Calculated properties

Within ωB97M-V//ωB97X-D3(BJ), the gas-phase reaction Hf(CH3O)(MeCp)2(CH3) + cyclo[OSiH2OSiH2OSiH2] → Hf(OSiH2OSiH2OSiH2OCH3)(MeCp)2(CH3) (second reactant: a molecular model of a siloxane ring of three Si; surface modeled: silica) is found to have a Eckart tunneling factor at the highest transition state (100 °C) of 1, a Eckart tunneling factor at the highest transition state (200 °C) of 1, a Eckart tunneling factor at the highest transition state (300 °C) of 1 and a Eckart tunneling factor at the highest transition state (400 °C) of 1.
An O atom (of a hydroxyl; neighbours Zn at 1.97 Å (which has 4 O), In at 2.17 Å (6 O), In at 2.60 Å (6 O); H at 0.975 Å; 0.98 Å from the defect) at interstitial H (charge -1; as a hydroxyl; nearest metals Zn at 2.4 Å, In at 2.6 Å, Ga at 2.6 Å, In at 2.7 Å and In at 2.9 Å) in amorphous phase of In-Ga-Zn-O with 3:1:1 cation stoichiometry was studied in DFT-r2SCAN (remark: not checked against measurements; a learned potential made the glass; metals trap two of the electrons, and in HSE06 such forms are almost never as stable as charge +1; includes a lasting rearrangement of the glass; without the cell's charged background, about 0.2 eV higher per unit of positive charge; with the core hole its sign may differ), where its initial-state O 1s binding-energy shift (relative to its element's mean in the defect-free film) equals 0.54 eV and its initial-state O 1s binding-energy shift (relative to the same atom without the defect) equals 0.88 eV.
Within a mean-field microkinetic model on rev-vdW-DF2 (worse than guessing on published processes), thermal ALD W on W(110), pulse sequence WCl5 → HI → H2 (doses: 10 Pa for 2 s then 100 Pa for 10 s then 100 Pa for 10 s, with 5 s purges) (remark: this model missed its lab check; depends on steps whose barriers are unknown; by-products leave only because the model's crowding weakens their binding; self-limited growth) is found to have a net W growth per cycle (100 °C) of 0.34 atoms/nm², a net W growth per cycle (300 °C) of 0.60 atoms/nm² and a net W growth per cycle (400 °C) of 0.98 atoms/nm².
Within HSE06 on r2SCAN geometries, an H atom (of a hydroxyl; nearest O at 0.977 and 1.95 Å; its O has Ga at 1.90 Å (which has 4 O), Ga at 2.06 Å (5 O)) at interstitial H (charge +1; as a hydroxyl; nearest metals Ga at 2.4 Å, Ga at 2.6 Å, Ga at 2.9 Å, Ga at 2.9 Å and In at 3.1 Å) in non-crystalline In-Ga oxide of metal composition In:Ga = 1:5 (remark: such values missed their lab check, which had only other elements; a learned potential made the glass; includes a lasting rearrangement of the glass) is found to have a quadrupole coupling C_Q of ²H of 0.259 MHz and a field-gradient asymmetry η of 0.05.
The reaction O-H* + NbF5 → O-NbF4* + HF (first ligand exchange) on hydroxylated α-Al2O3(0001) surface bearing 15.3 bridging OH per nm² (1.37 nm² surface cell) was studied in r2SCAN+rVV10 (remark: not checked against measurements), where its reaction energy (from the separated reactants to the separated products) equals -1.43 eV, its reaction energy (from the separated reactants to the adsorbed products, before desorption) equals -2.19 eV and its desorption energy of the gaseous product equals 0.76 eV.
Within LAK on r2SCAN geometries, an In atom (bonded to 5 O; 3.78 Å from the defect) at interstitial H (charge -1; as a hydroxyl; nearest metals In at 2.5 Å, Zn at 2.7 Å, Zn at 2.7 Å, In at 3.6 Å and Ga at 3.6 Å) in underdense amorphous InGaZnO4 of density 4.75 g/cm³ (remark: such values missed their lab check, which had only other elements; a learned potential made the glass; metals trap two of the electrons, and in HSE06 such forms are almost never as stable as charge +1; the sign means little, as η is near 1) is found to have a quadrupole coupling C_Q of ¹¹⁵In of -259 MHz.
Within rev-vdW-DF2, near-surface diffusion of S deeper into Si/Ti-terminated Ti5Si3(0001) (2.1 × 10¹⁴ S atoms/cm², from the preferred adsorption site to the preferred site up to 2.15 Å below the surface) (remark: not checked against measurements) is found to have an overall barrier (without zero-point energy) of 2.89 eV, a zero-point correction to the barrier of 0.01 eV and a rate prefactor (300 °C) of 2.7e+12 s⁻¹.
Within DFT-HSE06, interstitial O near the interface of SiO2 on the polar faces of 4H-SiC (d = 3.9 Å into a-SiO2, interface 2 (4H-SiC C face, (000-1)), 2Si bonded at charge 0, 2Si bonded at charge -2) (remark: one site in one model; its rebonding leaves an atom further out short of a bond; the defect moves or rebonds away from this site) is found to have a net spin moment (charge state 0) of 0.00 μB, a length of the O atom's shortest bond, to Si (charge state 0) of 1.582 Å and an intrinsic atomic orbital (IAO) charge of the O atom (charge state 0) of -0.93 e.
Within rev-vdW-DF2//r2SCAN+rVV10, the etch reaction LaCl3(s) + H2(g) → LaHCl2(g) + HCl(g) of bulk solid phase of LaCl3 [P63/m] (remark: only r2SCAN+rVV10 has a lab check's verdict) is found to have an overall reaction energy per atom removed of 5.61 eV.
Within r2SCAN+rVV10, a surface C atom (bonded to C and 2 Si; 0.5 Å above the adsorbate-free surface's top heavy atom) beside adsorbed atomic O on bare 4H-SiC(11-20) (coverage 0.93 per nm²) (remark: a bond of the surface opens) is found to have a bond length C-C of 1.58 Å, a shortest bond length C-Si of 1.91 Å and a longest bond length C-Si of 1.95 Å.
1.3×10²¹ cm⁻³ Se-doped SiC (polytype 4H, P63mc, C-site dopant fraction 2.78%) (periodic array of neutral dopants, hexagonal site beside 4 Si, at the undoped r2SCAN lattice, site symmetry m, no SOC) was studied in DFT-r2SCAN (remark: not checked against measurements; another form is close in energy, and other methods may prefer it), where its shift on doping of the lowest level into which the valence band edge splits equals -0.030 eV, its spectral weight of the lowest level into which the valence band edge splits equals 48 %, its shift on doping of the second-lowest level into which the valence band edge splits equals 0.036 eV and its spectral weight of the second-lowest level into which the valence band edge splits equals 44 %.
Within DFT-r2SCAN, an extra W atom in porous organosilicate glass (SiCOH) with two methyl groups to three Si (charge state +1, averaged over the lowest-energy site in each cell) (remark: the glass is a bond-switching model) is found to have a Bader charge of W of 1.70 e and a net spin moment of 1.7 μB.
A Ga atom (with a share of the trapped electrons; neighbours O at 1.84, 1.96 and 2.15 Å; nearest metal In at 2.84 Å; 1.49 Å from the defect) at an O vacancy (charge 0; the missing O was bonded to 1 In and 2 Ga; nearest metals Ga at 1.5 Å, In at 1.9 Å, Ga at 2.4 Å, Ga at 3.3 Å and Ga at 3.7 Å) in amorphous phase of In-Ga-Zn-O with 2:3:1 cation stoichiometry was studied in HSE06 ΔSCF on r2SCAN geometries (remark: not checked against measurements; a learned potential made the glass), where its core-level Ga 2p binding-energy shift (relative to its element's mean in the defect-free film) equals -0.65 eV.
the reaction Al(N(CH3)2)3* → Al(N(CH3)2)2* + N(CH3)2* on Al/Sc-terminated Al3Sc(111) precovered with 2.0 acac per nm² (2.03 nm² cell, acac: acetylacetonate) was studied in RPBE//rev-vdW-DF2, where its energy of the transition state relative to the gas-phase reactant equals 1.17 eV and its energy of the transition state less that on the clean surface, both relative to the gas equals 0.93 eV.
Within rev-vdW-DF2, an ordered monolayer of the carboxylic acid C13H10O2 (R-COOH → RCOO* + ½ H2, R = biphenyl-4-yl) on adsorbate-free Al(111) surface (packing density 4.84 molecules/nm², 2 per supercell) (remark: this kind of calculation missed its lab check; such tilts were far too large) is found to have a mean tilt of the tails from the surface normal of 7.5 degrees.
Within HSE06 on r2SCAN geometries, an In atom (bonded to 6 O; 3.89 Å from the defect) at an O vacancy (charge 0; the missing O was bonded to 2 In and 1 Ga; nearest metals In at 1.6 Å, Ga at 1.8 Å, In at 2.7 Å, Ga at 3.0 Å and Ga at 3.3 Å) in amorphous In-Ga oxide (In:Ga = 1:2) (remark: such values missed their lab check, which had only other elements; a learned potential made the glass) is found to have a quadrupole coupling C_Q of ¹¹⁵In of -199 MHz.
Within RPBE, Al diffusion along the coincidence-site-lattice interface between Mo(110) and β-Si3N4(0001) (15:2 lattice match, 19.5° rotation, strains of 3.6% and 1.5% in Si3N4) (remark: the same calculation in r2SCAN missed its lab check; an idealized interface) is found to have an energy of the substitutional Al above the most stable state of Al there of 0.00 eV, an energy of the pair of substitutional Al and a vacancy on Mo sites above the most stable state of Al there of 0.79 eV and an energy of the Al interstitial or interstitialcy above the most stable state of Al there of 0.99 eV.
A surface O atom (bonded to Mg, and to C of the adsorbate; 2.0 Å above the adsorbate-free surface's top heavy atom) beside intact adsorbed Mo(CO)6 on bare, unpassivated (100) MgO (adsorption density 0.71 nm⁻²) was studied in r2SCAN ΔSCF on r2SCAN+rVV10 geometries (remark: its lab check passed, but had no case like this; a bond of the surface opens), where its core-level O 1s binding energy (from the vacuum level of the adsorbate-free surface, calibrated to one measured line) equals 535.84 eV, its core-level O 1s binding-energy shift (relative to the substrate's own line) equals 1.97 eV, its initial-state part of the O 1s shift (relative to the substrate's own line) equals 1.99 eV and its final-state (screening) part of the O 1s shift (relative to the substrate's own line) equals -0.02 eV.
Within rev-vdW-DF2, SiH4 adsorbed on the W-precovered (18.5 nm⁻²), Si-terminated (112) surface of tetragonal WSi2 (1.24 nm² surface supercell) (remark: an adsorbed state may be short-lived; it may split as it lands; the layer is metastable) is found to have a shortest bond from adsorbate Si to surface W of 2.61 Å, a shortest bond from adsorbate H to surface W of 1.81 Å and a longest Si-H bond length within the adsorbate of 1.77 Å.
A surface O atom (bonded to H and 3 La, and to Hf of the adsorbate; donating an H bond to O; 0.1 Å below the adsorbate-free surface's top heavy atom) beside the adsorbed product of the step O-Hf(NMe2)3* + H2O → O-Hf(NMe2)2(OH)* + HNMe2 (earlier: Hf(NMe2)4 binds at O-H and loses NMe2 as HNMe2) on hydroxylated hexagonal La2O3(0001) (10.0 OH/nm²) (adsorption density 0.83 nm⁻²) was studied in HSE06 ΔSCF on r2SCAN+rVV10 geometries (remark: its lab check passed, but had no case like this; one of several forms of this termination; the surface is metastable, as it has a lower form; the product may have lower forms; a little less sure, as it converged slowly), where its core-level O 1s binding energy (from the vacuum level of the adsorbate-free surface, calibrated to one measured line) equals 534.20 eV.
the reaction Sc(Me-amd)Cp2* → Sc(cyclo[CCHCHCHCH])(Me-amd)(Cp)* + H* on Sc/Si-terminated ScSi(010) (axes c < a < b) (Me-amd: N,N'-dimethylacetamidinate) was studied in r2SCAN+rVV10//rev-vdW-DF2 (remark: the same calculation in rev-vdW-DF2 missed its lab check; an adsorbate's ring lies on the surface, and has nearly left its metal), where its activation barrier from the adsorbed reactant equals 0.99 eV.
Within DFT-r2SCAN, rutile GeO2 (P42/mnm) with Sb at 6.25% of the Ge positions and a dopant density of 2.2 × 10²¹ /cm³ (neutral dopants in a periodic supercell, undoped r2SCAN lattice parameters, without SOC) (remark: not checked against measurements) is found to have a shift of the valence band edge on doping (aligned at the host's cores) of -0.104 eV, a spectral weight kept by the valence band edge of 98 %, a share of the valence band edge on Sb of 0.0 %, a shift of the conduction band edge on doping (aligned at the host's cores) of -0.166 eV, a spectral weight kept by the conduction band edge of 99 % and a share of the conduction band edge on Sb of 7.7 %.
An O atom (bonded to 3 In and 1 Ga; 3.57 Å from the defect) at an O vacancy (charge +2; the missing O was bonded to 1 In, 1 Ga and 1 Zn; nearest metals Ga at 2.1 Å, Zn at 2.1 Å, In at 2.2 Å, Ga at 3.1 Å and Ga at 3.3 Å) in amorphous phase of In-Ga-Zn-O with 3:2:1 cation stoichiometry was studied in DFT-r2SCAN (remark: such values missed their lab check; a learned potential made the glass), where its quadrupole coupling C_Q of ¹⁷O equals 2.46 MHz and its field-gradient asymmetry η equals 0.39.
A Ga atom (bonded to 4 O at 1.84 to 1.91 Å) in amorphous In-Ga-Zn oxide (In:Ga:Zn = 1:2:1) (defect-free, quenched sample 5) was studied in DFT-r2SCAN (remark: such values missed their lab check; a learned potential made the glass), where its quadrupole coupling C_Q of ⁷¹Ga equals 24.0 MHz and its field-gradient asymmetry η equals 0.71.
The ligand transfer F* + SiCl3(CH3) → Cl* + SiFCl2(CH3), which hands Cl to a top Hf atom (originally bonded to 5 F and 1 O) on amorphous HfO2 with 6.7 F per nm² (1.19 nm² cell) was studied in transition-state theory on ωB97M-V//r2SCAN+rVV10 (remark: r2SCAN+rVV10 missed its lab check on barriers; one patch of a glass that a learned potential made; the barrier may be largely the molecule's release from another site; the surface is metastable, as it has a lower form), where its log10 of the rate of crossing the barrier in s⁻¹ (from the gas at 1 Torr, per free site, 150 °C) equals -1.5, its log10 of the rate of crossing the barrier in s⁻¹ (from the gas at 1 Torr, per free site, 250 °C) equals -1.2, its log10 of the rate of crossing the barrier in s⁻¹ (from the gas at 1 Torr, per free site, 350 °C) equals -0.9, its log10 of the rate constant of crossing the barrier in s⁻¹ (from the adsorbed state, 150 °C) equals 1.7, its log10 of the rate constant of crossing the barrier in s⁻¹ (from the adsorbed state, 250 °C) equals 3.7 and its log10 of the rate constant of crossing the barrier in s⁻¹ (from the adsorbed state, 350 °C) equals 5.0.
A P antisite on the In site paired with a P antisite on the In site (P_In–P_In) in cubic InP [#216] (charge -2, atom: P with 3 P at 2.16 to 2.23 Å, part of the defect) was studied in DFT-r2SCAN, where its Bader charge of P (ground state) equals -0.08 e and its change in the Bader charge of P (from the perfect crystal) equals 0.74 e.
Within r2SCAN+rVV10, a Si atom (bonded to 2 H and 2 Cl, and to O of the surface) of intact adsorbed SiH2Cl2 on AlN(10-10) with 1 ML of OH on Al and 1 ML of H on N (1 ML = one per top-layer atom of that element) (adsorption density 1.08 nm⁻²) (remark: the surface is metastable, as it has a lower form) is found to have a shortest bond length Si-H of 1.46 Å, a longest bond length Si-H of 1.47 Å, a shortest bond length Si-Cl of 2.26 Å, a longest bond length Si-Cl of 2.31 Å, a bond length Si-O (to the surface) of 1.71 Å and a height above the adsorbate-free surface's top heavy atom of 1.6 Å.
Within DFT-r2SCAN, the tellurium vacancy in the core of the 30° Te-core Shockley partial in Cd1 Te1 [#216] (b = (1/6)⟨112⟩, line along ⟨110⟩, gliding on (111), most stable core structure found, 18.5 Å of dislocation line per defect) (remark: not checked against measurements) is found to have a transition level above the bulk valence band (+2/0, in the bulk) of 0.78 eV.
Within transition-state theory on rev-vdW-DF2//r2SCAN+rVV10, the etch step Cl2(g) → Cl (on 1 In and 1 O) + Cl (on 2 In), with the surface's In-O parted (Cl2 breaking its Cl-Cl bond) on clean bixbyite-type In2O3(111) (1.78 nm² supercell) (remark: not checked against measurements; a barrierless path may exist; a lower path may exist) is found to have a log10 of the rate of crossing the barrier in s⁻¹ (from the gas at 1 Torr, per free site, 600 °C) of 4.5, a log10 of the rate constant of crossing the barrier in s⁻¹ (from the adsorbed state, 25 °C) of 10.1, a log10 of the rate constant of crossing the barrier in s⁻¹ (from the adsorbed state, 250 °C) of 10.8 and a log10 of the rate constant of crossing the barrier in s⁻¹ (from the adsorbed state, 600 °C) of 11.2.
Within LC-ωPBE-D3(BJ)/SMD//B3LYP-D4, the cleavage of the W–O bond by aqueous H2PO4⁻ in the WO2(OH)-OWO2OH cluster model of WO3 (3 additional explicit H₂O, etchant at 1 mol L⁻¹, path starting with binding of the new group at the metal center) (remark: this method missed its lab check; includes the metal's uptake of water; the metal may hold too few waters; forms with a further bridge, which can be much lower, were left out) is found to have a Gibbs energy of the reactant complex relative to the separated reactants (25 °C) of -61.3 kJ/mol, a Gibbs energy of the first transition state relative to the separated reactants (W-O forms, 25 °C) of -52.1 kJ/mol, a Gibbs energy of the first intermediate relative to the separated reactants (with the bond whole and a new group other than water on the metal, 25 °C) of -78.9 kJ/mol, a Gibbs energy of the second transition state relative to the separated reactants (W-O forms, 25 °C) of -60.0 kJ/mol, a Gibbs energy of the second intermediate relative to the separated reactants (with the bond whole and a new group other than water on the metal, 25 °C) of -76.2 kJ/mol and a Gibbs energy of the third transition state relative to the separated reactants (W-O breaks, 25 °C) of -37.9 kJ/mol.
Within DFT-r2SCAN, a S dopant on an O site paired with a native Ga interstitial (S_O–Ga_i) in beta-Ga2O3 (+3 charge state, on the gallium site coordinated by 4 O at 1.84 to 1.87 Å and the oxygen site coordinated by 3 Ga at 1.84 to 1.94 Å) is found to have a Bader charge of Ga (one atom 2.9 Å from the defect's centre) of 1.85 e, a Bader charge of O (one atom 3.3 Å from the defect's centre) of -1.26 e, a Bader charge of O (one atom 4.1 Å from the defect's centre) of -1.30 e, a Bader charge of Ga (one atom 4.3 Å from the defect's centre) of 1.89 e, a Bader charge of O (mean over 2 atoms 4.4 Å from the defect's centre) of -1.29 e and a Bader charge of Ga (one atom 4.5 Å from the defect's centre) of 1.94 e.
The band of the O-H stretch of OH bonded to Al (2 modes per cell) at the reacting site before the step Al-O-H* + Hf(NMe2)4 → Al-O-Hf(NMe2)3* + HNMe2 (earlier: AlMe3 monomer binds at O-H and loses Me as CH4, then H2O replaces the grafted group's Me with OH, releasing CH4 (twice)) on SiO2(101) (α-cristobalite, 4.9 single silanols/nm²) (1.6 nm² supercell) was studied in r2SCAN+rVV10, where its mean length of the stretching bonds equals 0.956 Å and its Cartesian force constant between the bond's two atoms (along the bond) equals 52.0 eV/Å².